Computed values

4H-carborundum, Ca dopant on a Si site, 4H polytype, charge -1, spin 1/2, on the quasi-cubic site of Si, about Cs symmetry, nucleus: C with 3 Si at 1.84 to 1.86 Å and 1 Ca at 2.23 Å, with the most spin by HSE06 → carbon-13 contact hyperfine coupling 67.8 MHz, dipolar ¹³C hyperfine coupling constant T (A∥ = a<sub>iso</sub> + 2T) 58.5 MHz, ∫(ρ↑ − ρ↓) dV over the atom's Voronoi cell 0.618 electrons, N<sub>s</sub>↑ − N<sub>s</sub>↓ in the atom's PAW sphere 0.021 electrons, PAW-sphere p spin population of the atom 0.331 electrons
carbon in Fd-3m, Mg–vacancy defect pair (Mg<sub>C</sub>–V<sub>C</sub>), charge -1, spin 3/2, about C2h symmetry, nucleus: C with 4 C at 1.54 to 1.55 Å, 2.42 Å from the atom with the most spin, mean of 4 alike by r²SCAN on HSE06 geometries (remark: the ground state is unsure; in a test radical the isotropic part was over 25% off the all-electron value) → carbon-13 contact hyperfine coupling 8.73 MHz, dipolar ¹³C hyperfine coupling constant T (A∥ = a<sub>iso</sub> + 2T) 1.50 MHz